Computed values

| compound | system | functional | remark | result |
|---|---|---|---|---|
| GaF3 adsorbed on α-cristobalite SiO2(101) with 4.9 single silanols per nm² | coverage 0.61 per nm², intact | ωB97M-V//r2SCAN+rVV10 | the same calculation in r2SCAN+rVV10 missed its lab check | adsorption energy E_ads (negative = exothermic) -1.64 eV |
| HCl adsorbed on Ru(0001) already carrying 7.9 Cl adatoms per square nanometre | surface cell area 1.02 nm² | optB88-vdW//rev-vdW-DF2 | the same calculation in rev-vdW-DF2 missed its lab check on clean surfaces | E_ads (negative if bound) -0.21 eV |